DFT results

crystal	symmetry	case	theory	remark	result
Ba2ZnS3(100) surface	Pnma	Zn-terminated, with S beneath, from the bulk band edges	r²SCAN+rVV10	-	ionisation energy 5.16 eV
CdCN2	R-3m	interstitial H	hybrid DFT (HSE06)	-	E(+/-) - E_VBM 2.14 eV; E_CBM - E(+/-) 1.49 eV
ZnGa4As4S	R3m	Vac_Zn[0] center, Zn-rich growth conditions	DFT (r2SCAN)	-	formation energy E_f 2.31 eV
monoclinic gadolinium molybdate	-	-	DFT (r2SCAN)	-	magnetic moment 0.82 μ_B/atom
CdAl4As4Se	R3m	Mg_Al center, 3a site, fractional coordinates 0, 0, 0.59, growth limit where the defect forms most readily	r²SCAN with HSE06 band edges	further charges may be stable	formation energy (charge 0, Fermi level at VBM) 1.32 eV; formation energy (charge -1, Fermi level at VBM) 1.55 eV
Y2B3C2(001) surface	Cmmm	terminated by half a plane of Y, with B3C2 beneath	DFT (r2SCAN)	-	vertical relaxation of surface yttrium (negative towards the centre of the slab) -0.25 Å
BaY2S3(0001) surface	P-3m1	terminated by half a plane of Ba, with S beneath	DFT (r2SCAN)	-	vertical relaxation of surface barium (negative towards the centre of the slab) -0.14 Å
YOF	R-3m	Sn migration by the vacancy mechanism, rhombohedral, on Y's site, paired with a vacancy of Y, charge -2	hybrid DFT (HSE06)	-	ΔE_m for migration in the (0 0 1) plane 3.08 eV; energy of the highest-lying transition state in which the impurity atom moves 1.90 eV
clinopyroxene zinc metasilicate(010) surface	-	terminated by Zn (out of ZnO2), with 2 O (out of ZnO2) and Zn beneath	DFT (r2SCAN)	-	vertical relaxation of surface zinc (negative towards the centre of the slab) -0.36 Å
Ba2Bi2O7	Imma	Vac_O center, Wyck. 8h, x/a = 0, y/b = 0.09, z/c = 0.29, μ_i fixed by equilibrium with the decomposition phases	r²SCAN with HSE06 band edges	further charges may be stable	formation energy (charge +2, Fermi level at VBM) -1.72 eV
V2O5 (divanadium pentoxide)	Cmcm	-	hybrid DFT (HSE06)	-	theoretical E_g (1L) 3.77 eV
Y3ONS2	C2/m	C_N center, at the chemical potential limit most favorable to the defect	r²SCAN with HSE06 band edges	-	formation energy (charge +3, Fermi level at VBM) 0.05 eV; formation energy (charge +2, Fermi level at VBM) 0.42 eV; formation energy (charge +1, Fermi level at VBM) 1.13 eV; formation energy (charge 0, Fermi level at VBM) 2.27 eV; formation energy (charge -1, Fermi level at VBM) 4.12 eV
Cs3Pr2PmS6	C2/m	Pr on Pm's site	r²SCAN+rVV10 with HSE06 band edges	-	number of unpaired electrons outside 4f shells in charge state +1 1; number of unpaired electrons outside 4f shells in charge state 0 0.00
BaTa2O6 (barium metatantalate)	P-31m	K_Ba center	r²SCAN with HSE06 band edges	-	ZPL (e⁻ capture at q = 0) 4.89 eV; relaxation energy E_rel (electron capture, initial charge 0) 1.71 eV; mean energy of the phonons coupled to electron capture by a center of charge 0 54 meV; S (Huang–Rhys, lower bound) for e⁻ capture at q = 0 31.8; classical NMP barrier (e⁻ capture, initial charge state 0) 1.49 eV; emission maximum assuming radiative electron capture by a center of charge 0 3.18 eV
orthorhombic magnesium silicon nitride	-	Vac_N center, position 4a, x/a = 0.11, y/b = 0.16, z/c = 0.42	DD-RSH-CAM	-	E(3+/2+) - E_VBM 1.34 eV; E_CBM - E(3+/2+) 5.11 eV; E(2+/+) - E_VBM 1.56 eV; E_CBM - E(2+/+) 4.89 eV; E(+/0) - E_VBM 4.34 eV; donor ionization energy (+/0) 2.11 eV
VOF3 (vanadium trifluoride oxide)	P21/c	Va_O center	r²SCAN+rVV10 with HSE06 band edges	further charges may be stable	E(2+/+) - E_VBM 1.26 eV; E_CBM - E(2+/+) 4.13 eV; E(+/0) - E_VBM 3.51 eV; donor ionization energy (+/0) 1.89 eV